Calculated properties

formula & symmetry & case & theory & remark & conduction band minimum below the vacuum level [eV] \\
\hline
iron(II) pyrophosphate & C2/m, monoclinic & (010) facet, 11.9 Å film & HSE06 & doubtful: the cells may differ in a second way, such as a distortion that only some of them made, so their differences needn't come from the stated change & 2.14 \\
SnGeO4 & I41md & (110) surface, 9.2 Å film & TM & - & 5.93 \\
InSiS3 & P-31m & sheet, 2 layers & r²SCAN+D3(BJ) & - & 4.41 \\
Y$_2$SrTe$_4$ & Cmcm, orthorhombic & (110) facet, 8.3 Å film & r2SCAN & - & 3.51 \\
CsTiO6I & P312 & (11-20) surface, 5.2 Å film & HSE06 & - & 3.74 \\
MgGa2GeN4 & I-42m & (100) surface, 11.4 Å film & vdW-DF-cx & - & 5.87 \\
VTe$_2$H & R3m, rhombohedral & 2D slab, 1 layer & HISS & - & 3.69 \\
W2S3Te & P2/m & sheet, 1 layer & r²SCAN+D3(BJ)-ATM+SOC & doubtful & 3.37 \\
MnSn2O2Cl2 & - & sheet & r²SCAN+rVV10 & - & 3.37 \\
CdSbO$_2$Cl & P2$_1$/m, monoclinic & (010) facet, 8.0 Å film & PBEsol & - & 3.61 \\
Ga$_2$In$_4$Te$_3$Se$_3$ & Cm, monoclinic & 2D slab, 2 layers & HSE06+D3 & doubtful & 3.94 \\
Si4CGe3 & I-42m & (100) surface, 13.1 Å film & r²SCAN+SOC & - & 4.76 \\